DFT results

the reaction Ru(acac)2(CO)₂* → Ru(acac)2(CO)* + CO* on Ru(101̄5) precovered with 5.9 Si per nm² (1.69 nm² cell, acac: acetylacetonate) was studied in harmonic transition-state theory on rev-vdW-DF2 (remark: this method missed its lab check on clean surfaces' barriers; may be too fast, as any rise to the separated fragments isn't counted), where its lg(k_fwd/s⁻¹) at 200 °C equals 12.4, its lg(k_fwd/s⁻¹) at 300 °C equals 12.4, its lg(k_fwd/s⁻¹) at 400 °C equals 12.4 and its base-10 logarithm of the reactive sticking coefficient at 300 °C equals 0.0.

Within harmonic transition-state theory on r2SCAN+rVV10//rev-vdW-DF2, the decomposition step of surface-bound cyclic CCCHCH(O)CHCH to cyclic CCCHCCH(O)CH plus adsorbed H on Ir(100) (remark: the same calculation in rev-vdW-DF2 missed its lab check on barriers) is found to have a lg(k_fwd/s⁻¹) at 200 °C of -0.4, a lg(k_fwd/s⁻¹) at 300 °C of 2.0, a lg(k_fwd/s⁻¹) at 400 °C of 3.7 and a log10 of the reverse rate constant in s⁻¹ at 300 °C, per site at unit coverages of 8.5.

Within harmonic transition-state theory on optB88-vdW//rev-vdW-DF2, the reaction Al(C2H5)3* → Al(C2H5)2* + C2H5* on Al/Ni-terminated NiAl(110) precovered with 3.0 (EtCp) per nm² (1.64 nm² cell) (remark: the same calculation in rev-vdW-DF2 missed its lab check on clean surfaces' barriers; it may split as it lands; may be too fast, as any rise to the separated fragments isn't counted) is found to have a lg(k_fwd/s⁻¹) at 200 °C of -4.9, a lg(k_fwd/s⁻¹) at 300 °C of -2.2 and a lg(k_fwd/s⁻¹) at 400 °C of -0.3.

Within harmonic transition-state theory on r2SCAN+rVV10//rev-vdW-DF2, the reaction Al(CH3)2(Cp)* → Al(CH3)2* + (Cp)* on Al-terminated Ni2Al3(10-11) (remark: the same calculation in rev-vdW-DF2 missed its lab check on barriers; an adsorbate's ring lies on the surface, and has nearly left its metal) is found to have a lg(k_fwd/s⁻¹) at 200 °C of 12.9, a lg(k_fwd/s⁻¹) at 300 °C of 13.1 and a lg(k_fwd/s⁻¹) at 400 °C of 13.1.

Within harmonic transition-state theory on r2SCAN+rVV10//rev-vdW-DF2, the reaction ScI3* → ScI2* + I* on Al/Sc-terminated Al3Sc(111) precovered with 10.3 Sc per nm² (1.16 nm² cell) (remark: the same calculation in rev-vdW-DF2 missed its lab check on clean surfaces' barriers; an adsorbed state may be short-lived; it may split as it lands; the saddle has no imaginary mode on a rigid slab; may be too fast, as any rise to the separated fragments isn't counted) is found to have a lg(k_fwd/s⁻¹) at 200 °C of 13.0, a lg(k_fwd/s⁻¹) at 300 °C of 13.1 and a lg(k_fwd/s⁻¹) at 400 °C of 13.1.

Within harmonic transition-state theory on r2SCAN+rVV10//rev-vdW-DF2, the reaction MoH2Cp2* → MoH2(cyclo[CCHCHCHCH])(Cp)* + H* on Mo(321) precovered with 1.8 (Cp) per nm² (surface cell area 1.67 nm²) (remark: the same calculation in rev-vdW-DF2 missed its lab check on clean surfaces' barriers; an adsorbate's ring lies on the surface, and has nearly left its metal; an adsorbed state may be short-lived; it may split as it lands; may be too fast, as any rise to the separated fragments isn't counted) is found to have a lg(k_fwd/s⁻¹) at 200 °C of 7.3, a lg(k_fwd/s⁻¹) at 300 °C of 8.2 and a lg(k_fwd/s⁻¹) at 400 °C of 8.8.

Within harmonic transition-state theory on RPBE//rev-vdW-DF2, SiH₄* + Cl* → SiH₃* + HCl* over Rh(211) at an Cl precoverage of 5.6 per nm² (surface cell area 1.07 nm²) (remark: an adsorbed state may be short-lived; only a state on top of the layer, and a chemisorbed one may have been missed; it may split as it lands; only an estimate, as no saddle converged) is found to have a log10 of the forward rate coefficient in s⁻¹ per surface site at 200 °C, for unit coverages of the reactants of 1.8, a log10 of the forward rate coefficient in s⁻¹ per surface site at 300 °C, for unit coverages of the reactants of 3.4 and a log10 of the forward rate coefficient in s⁻¹ per surface site at 400 °C, for unit coverages of the reactants of 4.5.

Within harmonic transition-state theory on RPBE//rev-vdW-DF2, the elementary step CHCHCHC* → CHCHC* + CH* over Al/Cu-terminated CuAl₂(101) (θ phase) is found to have a lg(k_fwd/s⁻¹) at 200 °C of -3.4, a lg(k_fwd/s⁻¹) at 300 °C of -0.5, a lg(k_fwd/s⁻¹) at 400 °C of 1.5 and a log10 of the reverse rate constant in s⁻¹ at 300 °C, per site at unit coverages of 2.5.